First-principles data

TaV2WMo5 (Cmc21, orthorhombic)
functional: r2SCAN meta-GGA
field gradient Vzz (Ta): -3.86 ×10²¹ V/m²
field gradient's asymmetry (Ta): 0.87
quadrupole coupling size (Ta): 296 MHz
highest NQR line (Ta): 58.3 MHz
field gradient Vzz (W): 2.71 ×10²¹ V/m²
field gradient's asymmetry (W): 0.12